Calculated properties

nickel telluride NiTe in P6_3/mmc, hexagonal, cell parameters taken from PdTe
functional: PBEsol
lowest optical phonon at the zone centre (negative if imaginary): 43.52 cm⁻¹

TaMoC2 in P4/mmm, on the lattice of TaNbC2
functional: PET-OMat-S (machine-learned potential)
lowest optical phonon at the zone centre (negative if imaginary): 60.84 cm⁻¹

rhombohedral graphite (C), initially R-3m, polymorph 2
functional: AIREBO (force field)
remark: doubtful: it includes the strain energy of another functional's geometry
energy relative to the P63/mmc structure: -0.42 meV/atom

magnesium copper oxide Mg3CuO4 in Pm-3m, cubic, under biaxial strain of +1% in the (001) plane, other dimensions fixed
functional: LDA
density of states within about 0.2 eV of the Fermi level: 0.173 states/eV per atom

lanthanum yttrium aluminum oxide LaYAl2O6 in I-42m, tetragonal, +3% (001) biaxial strain
functional: PBE
lattice constant a: 5.477 Å
lattice constant c: 7.445 Å
density: 5.618 g/cm³
mean distance to the nearest neighbour: 2.019 Å
shortest distance from Y to its first shell of neighbours: 2.348 Å
longest distance from Y to its first shell of neighbours: 2.348 Å

vanadium aluminum oxide V3AlO6 in R3, rhombohedral
functional: PW91
volume: 19.6 Å³/atom

indium gallium sulfide InGaS2 in P-6m2, hexagonal, +3% (0001) biaxial strain
functional: MACE-MPA-0+D3(BJ) (machine-learned potential)
remark: without LO-TO splitting
highest zone-center phonon frequency: 304 cm-1

Ga5P3As2 in Cm
functional: PBE+D3(BJ)
hole mass (harmonic mean over directions): 0.169 m_e